First-principles data

HSE06 run on Al3Fe(101) surface (P42/mnm), top layer a half-occupied layer of Al, then Al and Al, from the bulk band edges finished: electron affinity (EA) = 3.65 eV
HSE06 run on InScS2(0001) surface (P63/mmc), top layer a half-occupied layer of In, then S, from the bulk band edges finished: electron affinity (EA) = 3.39 eV
r2SCAN run on Ba6Fe8S15 (I4/m), (101) surface, ending in S over BaFeS2, from the bulk band edges finished: electron affinity (EA) = 3.84 eV
r2SCAN run on BiLuO4(110) surface (C2/c), top layer O, then Bi, from the bulk band edges finished: electron affinity (EA) = 5.34 eV
HSE06 run on cation-ordered wurtzite WZn3N4(010) surface, top layer Zn2N2, then ZnWN, from the bulk band edges finished: electron affinity (EA) = 2.33 eV
r2SCAN run on AlFe4VSi2(0001) surface (R-3m), top layer a half-occupied layer of Fe, then Al, from the bulk band edges finished: electron affinity (EA) = 3.78 eV
r2SCAN run on β-CdP2(001) surface (P43212), top layer Cd, then P, from the bulk band edges finished: electron affinity (EA) = 3.14 eV
HSE06 run on AgIn2AsTe2 (I-4m2), (100) surface, ending in AgIn2AsTe2 over AgIn2AsTe2, from the bulk band edges finished: electron affinity (EA) = 4.65 eV
HSE06 run on CdPb2O2Cl2(20-3) surface (C2/m), top layer Cl, then O, from the bulk band edges finished: electron affinity (EA) = 3.46 eV
r2SCAN run on Lu2CuS2O14Te2(010) surface (P-1), top layer O, then 2 O, from the bulk band edges finished: electron affinity (EA) = 4.83 eV
r2SCAN run on spinel Sc2ZnSe4(111) surface, top layer a half-occupied layer of Sc, then Zn, from the bulk band edges finished: electron affinity (EA) = 4.14 eV
r2SCAN run on MoCaO4(100) surface (I41/amd), top layer O, then CaMoO2, from the bulk band edges finished: electron affinity (EA) = 3.95 eV
r2SCAN run on Ba2Si5N8(001) surface (Pmn21), top layer Si, then Ba, from the bulk band edges finished: electron affinity (EA) = 0.19 eV
r2SCAN+U run on Mo2ZnO4(100) surface (Fd-3m), top layer Mo2O4, then Zn, from the bulk band edges finished: electron affinity (EA) = 2.04 eV
r2SCAN+rVV10 run on PbSe3(100) surface (P21/m), top layer Se, then Se and Pb, from the bulk band edges finished: electron affinity (EA) = 4.69 eV
r2SCAN run on La3BiO7 (Cmcm), (110) surface, ending in half a plane of O over 2 O and La, from the bulk band edges finished: electron affinity (EA) = 3.72 eV
r2SCAN run on Ba3Hf2O7 (I4/mmm), (100) surface, ending in Ba3Hf2O7 over Ba3Hf2O7, from the bulk band edges finished: electron affinity (EA) = 0.41 eV
HSE06 run on LaFe3(BO3)4 (R32), (10-11) surface, ending in O over O and B, from the bulk band edges finished: electron affinity (EA) = 3.83 eV
r2SCAN run on NaAuS4O14 (P21/c), (001) surface, ending in O over O, S, O, O and O, from the bulk band edges finished: electron affinity (EA) = 6.82 eV
r2SCAN+U run on Sr2CrNbO6 (Fm-3m), (111) surface, ending in half a plane of Cr over SrO3, from the bulk band edges finished: electron affinity (EA) = 1.91 eV
HSE06 run on Ba2Gd(BO3)2Cl (P21/m), (101) surface, ending in Cl over 2 O, from the bulk band edges finished: electron affinity (EA) = 1.16 eV
r2SCAN+rVV10 run on Ge2Se3S(40-1) surface (Cm), top layer Se, then S, from the bulk band edges finished: electron affinity (EA) = 4.82 eV
HSE06 run on AlYO3(110) surface (Cmcm), top layer AlO, then Y2AlO3, from the bulk band edges finished: electron affinity (EA) = 0.84 eV
r2SCAN run on VSnAgO5(11-2) surface (C2/c), top layer O, then O and AgVO, from the bulk band edges finished: electron affinity (EA) = 5.84 eV